{"compound": "half-Heusler SnPtTi", "method": "LDA", "remark": "without LO-TO splitting", "highest-frequency Γ mode without LO–TO splitting [1/cm]": 222}
{"compound": "Co4C2AsCl", "space_group": "P-6m2, hexagonal", "method": "PET-OMat-S (machine-learned potential)", "remark": "without LO-TO splitting", "highest-frequency Γ mode without LO–TO splitting [1/cm]": 530}
{"compound": "CoAgAl2", "space_group": "P4/mmm", "system": "+2% uniaxial strain along [001], other dimensions held", "method": "MACE-MPA-0 (machine-learned potential)", "remark": "without LO-TO splitting", "highest-frequency Γ mode without LO–TO splitting [1/cm]": 323}
{"compound": "Bi2Se2Te", "system": "sheet, +1% biaxial strain in its plane", "method": "MACE-MPA-0+D3(BJ) (machine-learned potential)", "remark": "without LO-TO splitting", "highest-frequency Γ mode without LO–TO splitting [1/cm]": 196}
{"compound": "Ta2LiKO6", "space_group": "C2, monoclinic", "method": "SevenNet-0 (machine-learned potential)", "remark": "without LO-TO splitting", "highest-frequency Γ mode without LO–TO splitting [1/cm]": 748}
{"compound": "AuPdSn2", "space_group": "P-3m1", "method": "PBE", "remark": "without LO-TO splitting", "highest-frequency Γ mode without LO–TO splitting [1/cm]": 167}
{"compound": "Sb2SeTe2", "system": "sheet", "method": "PET-OMat-S (machine-learned potential)", "remark": "without LO-TO splitting", "highest-frequency Γ mode without LO–TO splitting [1/cm]": 174}
{"compound": "Ga2Al2AsSb3", "space_group": "P-4m2", "method": "MACE-MPA-0 (machine-learned potential)", "remark": "without LO-TO splitting", "highest-frequency Γ mode without LO–TO splitting [1/cm]": 298}
{"compound": "TiGe", "space_group": "F-43m, cubic", "method": "revTPSS", "remark": "without LO-TO splitting", "highest-frequency Γ mode without LO–TO splitting [1/cm]": 257}
{"compound": "BiNaF2Br2", "space_group": "P4mm, tetragonal", "system": "(001) plane strained biaxially by +2%, remaining dimensions unchanged", "method": "PBE", "remark": "without LO-TO splitting", "highest-frequency Γ mode without LO–TO splitting [1/cm]": 266}
{"compound": "Sn2GePb2", "space_group": "Imm2, orthorhombic", "method": "LDA", "remark": "without LO-TO splitting", "highest-frequency Γ mode without LO–TO splitting [1/cm]": 202}
{"compound": "CuAu-ordered InCuTe2", "space_group": "P-4m2, tetragonal", "method": "PBE", "remark": "without LO-TO splitting", "highest-frequency Γ mode without LO–TO splitting [1/cm]": 169}